[DFT-r2SCAN] Pd4Mo4W7V (space group I4mm, No. 107): mixing energy relative to V2MoPd and W2MoPd in the P4/nmm structure = 4.271 meV/atom